Simulation summary

Compound & Symmetry & System & Theory & Remark & Result \\
\hline
ZnAgCuSiS$_2$Te$_2$ & C2, no. 5 & - & N12 & - & formation energy referenced to the Fmm2 phases of Cu$_2$ZnSiS$_2$Te$_2$ and Ag$_2$ZnSiS$_2$Te$_2$ 4.179 meV/atom \\
CuRhYLa(110) slab & F-43m, no. 216 & 12.3 Å thin film & HSE06 & - & density of states within about 0.2 eV of the Fermi energy 0.624 states/eV per atom \\
AgTa$_8$ & I4/mmm, no. 139 & - & EAM (force field) & - & min. optical phonon freq. at Γ (imag. as negative) 64.96 cm⁻¹ \\
ZnAgYLa(110) slab & F-43m, no. 216 & 10.3 Å thin film & r²SCAN & - & E$_{vac}$ − E$_F$ 3.15 eV \\
FeSi-type ruthenium monosilicide & P2$_1$3, no. 198 & tellurium substitutional on ruthenium, 1 of 16 replaced & SCAN+rVV10 & doubtful & net spin magnetic moment per cell 2 Bohr magnetons; max. atomic spin moment m$_s$ 0.283 Bohr magnetons \\
Y$_3$C$_2$(11-20) slab & P-3m1, no. 164 & 7.2 Å thin film & r²SCAN & - & E$_{surf}$ 1.47 J/m2 \\
La2AuGe & Fm-3m & (110) surface, 7.9 Å film & HISS+SOC & - & density of states within about 0.2 eV of the Fermi energy 0.648 states/eV per atom \\
ordered Hg$_{0.25}$Zn$_{0.75}$Se$_{0.25}$Te$_{0.75}$ & Amm2, no. 38 & aluminum substitutional on zinc (next to 1 Se and 3 Te), 1 of 12 replaced & r²SCAN & - & lattice parameter along the a axis 4.353 Å; cell parameter along the b axis 8.676 Å; c-axis length 12.31 Å; average bond length at the dopant site (4 nearest neighbors) 2.612 Å; relative change in volume per atom 1.092 % \\
CoIr$_3$ & Pmmm, no. 47 & neutral iridium vacancy (next to 4 Co and 8 Ir), 32 atoms per supercell & N12 & - & density of states within about 0.4 eV of the Fermi energy 1.287 states/eV per atom; spin polarisation near the Fermi level -7.82 %; net spin magnetic moment per cell 9.488 Bohr magnetons; max. atomic spin moment m$_s$ 1.179 Bohr magnetons \\
MgLaPt4Al2 & R-3m & (11-20) surface, 6.4 Å film & r²SCAN & - & density of states within about 0.2 eV of the Fermi energy 0.500 states/eV per atom \\
ordered Cd$_{0.25}$Zn$_{0.75}$Se & Pmm2, no. 25 & lithium substitutional on zinc (site 2 of 2), 1 of 12 replaced & PET-OMat-S (machine-learned potential) & - & substitution energy E$_{sub}$ -0.43 eV \\
Al$_4$Ag$_3$AuSr$_2$ & P-4m2, no. 115 & neutral aluminum vacancy (site 2 of 3), 30 atoms per supercell & r²SCAN+SOC & - & density of states within about 0.4 eV of the Fermi energy 0.475 states/eV per atom \\
CoRb$_2$I$_4$ & P2$_1$/m, no. 11 & neutral rubidium vacancy (11-fold site), 28 atoms per supercell & r²SCAN & - & average outward breathing displacement of the defect's nearest neighbours 0.066 Å; largest atomic shift in the host crystal 0.271 Å \\
VTa$_2$O$_6$(11-20) slab & P-31m, no. 162 & 10.3 Å thin film & HSE12s & - & calculated band gap 1.83 eV \\
Mo$_2$NiCrB$_2$ & Pnc2, no. 30 & - & r²SCAN & - & mean Ni–neighbor distance (4 nearest neighbors) 2.202 Å \\
C54 Al$_2$Ru & - & hafnium substitutional on aluminum, 1 of 16 replaced & PBEsol & - & substitution energy E$_{sub}$ 1.53 eV \\